{"formula": "InIrSm", "sg": "P-62m", "xc": "DFT-r2SCAN", "ε2 at 0.5 eV excluding the intraband (Drude) term": 72, "ε2 at 0.75 eV excluding the intraband (Drude) term": 64, "ε2 at 1 eV excluding the intraband (Drude) term": 38, "ε2 at 1.25 eV excluding the intraband (Drude) term": 26, "ε2 at 1.5 eV excluding the intraband (Drude) term": 23, "ε2 at 2 eV excluding the intraband (Drude) term": 15}
{"formula": "Pd3NiMg4", "sg": "R-3m", "xc": "DFT-r2SCAN", "ε2 at 3 eV excluding the intraband (Drude) term": 8.4, "ε2 at 5 eV excluding the intraband (Drude) term": 3.8}
{"formula": "ThSbSe", "sg": "P4/nmm", "xc": "r2SCAN+rVV10", "ε2 at 0.5 eV excluding the intraband (Drude) term": 20, "ε2 at 0.75 eV excluding the intraband (Drude) term": 12, "ε2 at 1 eV excluding the intraband (Drude) term": 12, "ε2 at 1.25 eV excluding the intraband (Drude) term": 8.5, "ε2 at 1.5 eV excluding the intraband (Drude) term": 7.3, "ε2 at 2 eV excluding the intraband (Drude) term": 5.3}
{"formula": "MoWTa", "sg": "Fmm2", "xc": "DFT-r2SCAN", "ε2 at 3 eV excluding the intraband (Drude) term": 20, "ε2 at 5 eV excluding the intraband (Drude) term": 20}
{"formula": "ScHf2Rh3", "sg": "P4/mmm", "xc": "DFT-r2SCAN", "ε2 at 0.5 eV excluding the intraband (Drude) term": 51, "ε2 at 0.75 eV excluding the intraband (Drude) term": 21, "ε2 at 1 eV excluding the intraband (Drude) term": 11, "ε2 at 1.25 eV excluding the intraband (Drude) term": 10, "ε2 at 1.5 eV excluding the intraband (Drude) term": 10, "ε2 at 2 eV excluding the intraband (Drude) term": 9.4}
{"formula": "InPt2Sc2", "sg": "Immm", "xc": "DFT-r2SCAN", "ε2 at 0.5 eV excluding the intraband (Drude) term": 52, "ε2 at 0.75 eV excluding the intraband (Drude) term": 40, "ε2 at 1 eV excluding the intraband (Drude) term": 22, "ε2 at 1.25 eV excluding the intraband (Drude) term": 18, "ε2 at 1.5 eV excluding the intraband (Drude) term": 15, "ε2 at 2 eV excluding the intraband (Drude) term": 15}
{"formula": "Nb5Mo4Cu", "sg": "P4/mmm", "xc": "DFT-r2SCAN", "ε2 at 0.5 eV excluding the intraband (Drude) term": 130, "ε2 at 0.75 eV excluding the intraband (Drude) term": 71, "ε2 at 1 eV excluding the intraband (Drude) term": 52, "ε2 at 1.25 eV excluding the intraband (Drude) term": 42, "ε2 at 1.5 eV excluding the intraband (Drude) term": 32, "ε2 at 2 eV excluding the intraband (Drude) term": 26}
{"formula": "Au5HfMg4", "sg": "P4/mmm", "xc": "DFT-r2SCAN", "ε2 at 3 eV excluding the intraband (Drude) term": 6.3, "ε2 at 5 eV excluding the intraband (Drude) term": 4.6}
{"formula": "La4GeTe3", "sg": "I4/mmm", "xc": "r2SCAN+rVV10", "ε2 at 3 eV excluding the intraband (Drude) term": 5.7, "ε2 at 5 eV excluding the intraband (Drude) term": 10}
{"formula": "YMg2Cu4", "sg": "I4/mmm", "xc": "DFT-r2SCAN", "ε2 at 0.5 eV excluding the intraband (Drude) term": 63, "ε2 at 0.75 eV excluding the intraband (Drude) term": 38, "ε2 at 1 eV excluding the intraband (Drude) term": 35, "ε2 at 1.25 eV excluding the intraband (Drude) term": 31, "ε2 at 1.5 eV excluding the intraband (Drude) term": 25, "ε2 at 2 eV excluding the intraband (Drude) term": 10}
{"formula": "PtCo2Hf8", "sg": "C2/m", "xc": "DFT-r2SCAN", "ε2 at 0.5 eV excluding the intraband (Drude) term": 56, "ε2 at 0.75 eV excluding the intraband (Drude) term": 47, "ε2 at 1 eV excluding the intraband (Drude) term": 39, "ε2 at 1.25 eV excluding the intraband (Drude) term": 34, "ε2 at 1.5 eV excluding the intraband (Drude) term": 32, "ε2 at 2 eV excluding the intraband (Drude) term": 22}
{"formula": "Ga2MgBaSi", "sg": "Imm2", "xc": "DFT-r2SCAN", "ε2 at 0.5 eV excluding the intraband (Drude) term": 48, "ε2 at 0.75 eV excluding the intraband (Drude) term": 26, "ε2 at 1 eV excluding the intraband (Drude) term": 25, "ε2 at 1.25 eV excluding the intraband (Drude) term": 21, "ε2 at 1.5 eV excluding the intraband (Drude) term": 22, "ε2 at 2 eV excluding the intraband (Drude) term": 22}
{"formula": "ZrMgSb", "sg": "P4/nmm", "xc": "DFT-r2SCAN", "ε2 at 3 eV excluding the intraband (Drude) term": 18, "ε2 at 5 eV excluding the intraband (Drude) term": 12}
{"formula": "Ca2Pd3", "sg": "Immm", "xc": "DFT-r2SCAN", "ε2 at 3 eV excluding the intraband (Drude) term": 10, "ε2 at 5 eV excluding the intraband (Drude) term": 5.3}
{"formula": "ordered LaIn0.2Al0.8", "sg": "P4/mmm", "xc": "DFT-r2SCAN", "ε2 at 3 eV excluding the intraband (Drude) term": 9.9, "ε2 at 5 eV excluding the intraband (Drude) term": 4.8}
{"formula": "Zr4ZnGa", "sg": "I422", "xc": "DFT-r2SCAN", "ε2 at 0.5 eV excluding the intraband (Drude) term": 114, "ε2 at 0.75 eV excluding the intraband (Drude) term": 63, "ε2 at 1 eV excluding the intraband (Drude) term": 38, "ε2 at 1.25 eV excluding the intraband (Drude) term": 35, "ε2 at 1.5 eV excluding the intraband (Drude) term": 26, "ε2 at 2 eV excluding the intraband (Drude) term": 23}
{"formula": "NbTi2S6", "sg": "C2/m", "xc": "r2SCAN+rVV10", "ε2 at 0.5 eV excluding the intraband (Drude) term": 3.2, "ε2 at 0.75 eV excluding the intraband (Drude) term": 6.5, "ε2 at 1 eV excluding the intraband (Drude) term": 7.5, "ε2 at 1.25 eV excluding the intraband (Drude) term": 7.6, "ε2 at 1.5 eV excluding the intraband (Drude) term": 9.7, "ε2 at 2 eV excluding the intraband (Drude) term": 13}
{"formula": "Mn2ZrSi2", "sg": "I4/mmm", "xc": "DFT-r2SCAN", "ε2 at 0.5 eV excluding the intraband (Drude) term": 46, "ε2 at 0.75 eV excluding the intraband (Drude) term": 34, "ε2 at 1 eV excluding the intraband (Drude) term": 25, "ε2 at 1.25 eV excluding the intraband (Drude) term": 22, "ε2 at 1.5 eV excluding the intraband (Drude) term": 20, "ε2 at 2 eV excluding the intraband (Drude) term": 21}
{"formula": "SnZn8Au6", "sg": "R-3", "xc": "DFT-r2SCAN", "ε2 at 0.5 eV excluding the intraband (Drude) term": 141, "ε2 at 0.75 eV excluding the intraband (Drude) term": 55, "ε2 at 1 eV excluding the intraband (Drude) term": 36, "ε2 at 1.25 eV excluding the intraband (Drude) term": 31, "ε2 at 1.5 eV excluding the intraband (Drude) term": 34, "ε2 at 2 eV excluding the intraband (Drude) term": 20}
{"formula": "γ-AgMgSb", "xc": "r2SCAN+rVV10", "ε2 at 3 eV excluding the intraband (Drude) term": 36, "ε2 at 5 eV excluding the intraband (Drude) term": 7.1}
{"formula": "SrIr2Zn", "sg": "R-3m", "xc": "DFT-r2SCAN", "ε2 at 3 eV excluding the intraband (Drude) term": 9.8, "ε2 at 5 eV excluding the intraband (Drude) term": 5.7}
{"formula": "Cu2Ir", "sg": "C2/m", "xc": "DFT-r2SCAN", "ε2 at 0.5 eV excluding the intraband (Drude) term": 65, "ε2 at 0.75 eV excluding the intraband (Drude) term": 63, "ε2 at 1 eV excluding the intraband (Drude) term": 52, "ε2 at 1.25 eV excluding the intraband (Drude) term": 37, "ε2 at 1.5 eV excluding the intraband (Drude) term": 31, "ε2 at 2 eV excluding the intraband (Drude) term": 24}
{"formula": "Co2TaHf2", "sg": "Immm", "xc": "DFT-r2SCAN", "ε2 at 0.5 eV excluding the intraband (Drude) term": 69, "ε2 at 0.75 eV excluding the intraband (Drude) term": 48, "ε2 at 1 eV excluding the intraband (Drude) term": 45, "ε2 at 1.25 eV excluding the intraband (Drude) term": 42, "ε2 at 1.5 eV excluding the intraband (Drude) term": 33, "ε2 at 2 eV excluding the intraband (Drude) term": 26}
{"formula": "Mg3IrAg2In3", "sg": "P-62m", "xc": "DFT-r2SCAN", "ε2 at 0.5 eV excluding the intraband (Drude) term": 64, "ε2 at 0.75 eV excluding the intraband (Drude) term": 69, "ε2 at 1 eV excluding the intraband (Drude) term": 54, "ε2 at 1.25 eV excluding the intraband (Drude) term": 53, "ε2 at 1.5 eV excluding the intraband (Drude) term": 45, "ε2 at 2 eV excluding the intraband (Drude) term": 23}